Calculated properties

* Cu2ZnSiSTe3 (Cm), Sb(Te) defect (site 1 of 2), substitution level 1/12: PET-OMat-S (machine-learned potential) substitution energy 0.77 eV
* MgCd2Te2Se (P1): r²SCAN mean electron mass 0.14 electron masses
* ZrCuGa (Pnma), (010) surface, 8.3 Å film: HSE06 work function 4.26 eV
* Ti2AlN MAX phase, Co(Al) defect, substitution level 1/8: r²SCAN density of states within about 0.4 eV of the Fermi level 0.456 states/eV per atom
* V2Pt9Au (P4/mmm), Ni(Pt) defect (site 4 of 4), substitution level 1/18: r2SCAN+rVV10 (remark: doubtful: it includes the strain energy of another functional's geometry) substitution energy 0.29 eV
* Y2Cu3AlGa (Cm): r2SCAN+SOC density of states within about 0.4 eV of the Fermi level 0.520 states/eV per atom, energy of mixing from Y2Cu3Ga2 and Y2Cu3Al2 in the C2/m structure 3.752 meV/atom
* Ti2W2CN (I-4m2), (100) surface, 8.4 Å film: vdW-DF density of states within about 0.2 eV of the Fermi level 0.780 states/eV per atom
* Ti3Fe5RuGe3 (Imm2): HSE06 calculated band gap 1.61 eV
* Y4SnPTe2 (P2/m), I(Te) defect (site 1 of 2), substitution level 1/8: PBEsol density of states within about 0.4 eV of the Fermi level 0.350 states/eV per atom
* NiPtBi2 (P-3m1): vdW-DF-C09 energy of formation -0.02 eV per atom
* Zr4NiGa(100) surface (I422), 6.7 Å thick film: optB88-vdW (remark: doubtful: it includes the strain energy of another functional's geometry) surface energy 2.02 J/m²
* SnGe (P21), (001) surface, 15.1 Å film, hydrogen-capped: HISS calculated smallest direct gap 1.397 eV
* WReSe4 (Pmmn): rVV10 lowest optical phonon at the zone centre (negative if imaginary) 19.45 cm⁻¹
* SrTeO4(010) surface (P2/c), 12.1 Å thick film: TASK ionization potential 5.59 eV
* TiMn2Co6As6 (R-3): PBEsol volume 13.9 Å³ per atom
* Nb6CP2 (C2/m): r²SCAN lattice constant a 10.44 Å, lattice constant b 3.349 Å, lattice constant c 7.826 Å, density 7.669 g/cm³, mean distance to the nearest neighbour 2.350 Å, β of the conventional cell 91.31 °